Calculated properties

| compound | symmetry | functional | result |
|---|---|---|---|
| MoVC2 | Pmma | PET-MAD-S 1.6 (machine-learned potential) | bulk elastic modulus 262 GPa |
| TiVGe2 | Pmmm | DFT (LDA) | DOS within ~0.2 eV of EF 0.727 states/eV per atom; mean carrier speed at the Fermi energy 3.716 10⁵ m/s |